Computed values

2H-WS2 (space group P63/mmc) with Fe replacing 4.17% of the W atoms (7.7×10²⁰ cm⁻³) (bulk layered solid, neutral supercell doping, frozen undoped r2SCAN+rVV10 lattice, site point group -6m2, scalar-relativistic (no SOC)) was studied in TASK on r2SCAN+rVV10 geometries (remark: not checked against measurements; another form is close in energy, and other methods may prefer it; the valence band edge is ill-defined), where its mean energy of the second-lowest minority-spin Fe d level in the conduction band (above the valence band edge) equals 2.16 eV, its bottom of the second-lowest minority-spin Fe d level in the conduction band (above the valence band edge) equals 2.08 eV, its top of the second-lowest minority-spin Fe d level in the conduction band (above the valence band edge) equals 2.20 eV, its filling of the second-lowest minority-spin Fe d level in the conduction band equals 0.0 % and its share on Fe of the second-lowest minority-spin Fe d level in the conduction band equals 45 %.